First-principles data

Formula & Space group & System & Functional & Remark & Result \\
\hline
Ga$_3$In$_3$AsSb$_5$ & P3m1, no. 156 & neutral In vacancy ($\mathrm{V_{In}}$) (site 1 of 3), 36-atom supercell & GAM & doubtful: the moment doesn't fit the electron count, so bands are partly filled on this k-mesh & net spin magnetization integrated over the cell 0.836 μ_B; highest spin moment of any atom 0.148 μ_B \\
MnCrAs & P4/nmm, no. 129 & Fe at the Mn position ($\mathrm{Fe_{Mn}}$), 1 in every 8 substituted & HSEsol & - & density of states within about 0.4 eV of the Fermi energy 0.100 states/eV per atom; spin polarization near the Fermi level 17.53 %; net spin magnetization integrated over the cell 1.021 μ_B; highest spin moment of any atom 4.369 μ_B \\
InLiRb$_2$F$_6$ & Fm$\bar{3}$m, no. 225 & - & HSE06 hybrid DFT & - & computed max. energy gap near E$_F$ 7.848 eV; computed occupied-unoccupied gap 7.848 eV \\
SrPdPO5 & C2/c & neutral Li interstitial, 32-atom cell & DFT (PBEsol) & - & density of states within about 0.4 eV of the Fermi energy 0.211 states/eV per atom \\
Al$_2$La$_2$Se & R$\bar{3}$m, no. 166 & - & HSE06 hybrid DFT & doubtful: it includes the strain energy of another functional's geometry & heat of formation -1.25 eV atom⁻¹ \\
TiSiC2 & Pmc21 & - & PET-MAD-S 1.6 (machine-learned potential) & without LO-TO splitting & highest Γ-point phonon frequency 868 cm^-1 \\
AlSc$_3$Y$_2$N$_6$ & Pm, no. 6 & neutral N vacancy ($\mathrm{V_{N}}$) (site 5 of 6), 24-atom supercell & r2SCAN meta-GGA & - & mean radial displacement of the defect's first coordination shell (positive outward) 0.075 Å; maximum atomic displacement in the host lattice 0.156 Å \\
Al$_4$PtNiCo$_4$Ir$_2$Ti$_4$ & I$\bar{4}$2m, no. 121 & - & PET-OMat-S (machine-learned potential) & - & arithmetic mean of the Voigt and Reuss shear moduli 56.50 GPa; polycrystalline Young's modulus (Hill) 153.2 GPa; Γ-point frequency of the computational cell's topmost phonon branch 365.0 cm^-1; mixing enthalpy with respect to P$\bar{4}$m2 Ti$_2$IrCo$_2$PtAl$_2$ and P$\bar{4}$m2 Ti$_2$IrCo$_2$NiAl$_2$ 2.508 meV per atom; VRH Poisson's ratio 0.355; polycrystalline longitudinal elastic wave velocity v$_l$ 5.280 km/s \\
VHfS$_2$Se$_2$ & - & neutral Hf vacancy ($\mathrm{Vac_{Hf}}$) in a sheet, 36-atom supercell & HSE06 hybrid DFT & - & density of states within about 0.4 eV of the Fermi energy 0.157 states/eV per atom; spin polarization near the Fermi level 11.19 %; net spin magnetization integrated over the cell 3.982 μ_B; highest spin moment of any atom 1.099 μ_B \\
Ir$_4$WTa$_3$ & Pmmm, no. 47 & Pd at the Ir position ($\mathrm{Pd_{Ir}}$) (next to 4 Ir, 6 Ta and 2 W), 1 in every 16 substituted & r2SCAN+SOC & doubtful: it includes the strain energy of another functional's geometry & ΔE$_{sub}$ 0.65 eV \\
HgGeSe (010) surface & P2$_1$/m, no. 11 & 4.0 Å thin film & HSE06 hybrid DFT & - & E$_{vac}$ − E$_{VBM}$ 5.13 eV \\
Ac$_2$SiBr$_2$ & P$\bar{3}$m1, no. 164 & two-dimensional structure, 1 monolayer & r2SCAN+D3(BJ) & - & heat of formation -1.69 eV atom⁻¹ \\